First-principles data

PBEsol predicts that a sheet of SnPt2S2Te3Se (remark: doubtful) has an ionization potential of 5.34 eV.
HSE06 predicts that the Al₂AsP (112̄0) surface (P3m1, trigonal) (5.9 Å film) has an ionization potential of 6.03 eV.
PBE0@PBE gives a two-dimensional (2D) nanosheet of 4H-S₂Sn (3 layers) an ionization potential of 7.62 eV. Measurements on S2Sn (P-3m1) find an ionisation energy of 6.44 eV (single crystal, 300 K, slight surface contamination, possible band bending, XPS).
LDA predicts that the AlGaP₂ (112̄0) surface (P3m1, trigonal) (5.7 Å film) has an ionization potential of 5.89 eV.
revPBE predicts that the (111) surface of diamond cubic Si (Fd-3m) (15.7 Å film, hydrogen-capped) has an ionization potential of 4.71 eV.
LDA predicts that the As₂In₃Sb (100) surface (I4̄m2, tetragonal) (8.8 Å film) has an ionization potential of 4.79 eV.
rev-vdW-DF2 gives a two-dimensional (2D) nanosheet of BiSbSeTe₂ (R3m, rhombohedral) (3 layers) (remark: doubtful) an ionization potential of 5.03 eV.
PBEsol predicts that the 3C-CSi (110) surface (4.6 Å film, hydrogen-capped) has an ionization potential of 5.23 eV.